DFT results

We ran rSCAN on cubic HgYAuGa [F-43m] (remark: doubtful) and found that its average Fermi velocity is 9.246 10⁵ m/s.
When InGaS2 [R3m] is calculated with HSE06+D3(BJ), the average volume per atom is 23.0 Å³/atom.
When GeSi9C2 [Pmm2] (+2.4% uniaxial strain along [100], other dimensions held) is calculated with revTPSS, the density of states within about 0.4 eV of the Fermi energy is 0.058 states/eV per atom.
When orthorhombic ordered Ba0.5Ca0.5NbB4 [Immm] is calculated with LDA (remark: doubtful: it includes the strain energy of another functional's geometry), the ΔEf is -0.44 eV/atom.
We ran HSE12s+SOC on PdPbF6 [R-3] (-2% biaxial strain in the (0001) plane) (remark: doubtful: it relaxed to a cell whose proportions differ from the given one's by over 8%) and found that its computed energy gap is 3.66 eV.
When Mo4IrPt3 [Amm2] is calculated with PBEsol, the average volume per atom is 14.8 Å³/atom.
We ran TPSS on orthorhombic Ir2RhAl3 [Cmmm] (-2% biaxial strain parallel to (001)) (remark: doubtful: the average over energy may be far from the value at the Fermi level itself, and can even change the other way) and found that its density of states within about 0.2 eV of the Fermi energy is 0.289 states/eV per atom.
We ran PET-OMAD-S (machine-learned potential) on cubic HfZn3 [Pm-3m] (constrained to the NbZn3 lattice) and found that its K0 is 118 GPa.
We ran HSE06 on tetragonal NaAlHfO4 [I-4] (constrained to the NaAlVO4 lattice) and found that its computed Eg^dir is 6.269 eV.
When BaSrCl2Br2 [P4mm] is calculated with PBEsol, the highest Gamma-point phonon wavenumber of the calculated cell is 179.4 cm⁻¹ and the ΔH_mix relative to SrClBr (P4/nmm) and BaClBr (P4/nmm) is 6.245 meV atom⁻¹.
We ran r2SCAN on trigonal Ca3YAl8 [P3m1] and found that its ΔEf is -0.40 eV/atom.
When orthorhombic MgSiPAs [I2_12_12_1] is calculated with LAK, the computed Eg^dir is 1.897 eV.
We ran rVV10 on CuAlTe2 [Pm] (remark: without LO-TO splitting) and found that its highest phonon wavenumber at q = 0 (without LO–TO splitting) is 322 cm⁻¹.
When wurtzite InSb (uniaxially strained by +0.75% along [0001]) is calculated with r2SCAN, the strain energy is 0.492 meV atom⁻¹ and the uniaxial stress (tension positive) is 0.571 GPa.
We ran HSE06 on Sc2In2O [R-3m] and found that its computed energy gap is 0.00 eV.
When NaHSe [R-3m] is calculated with mTASK, the electron band mass is 0.86 m₀.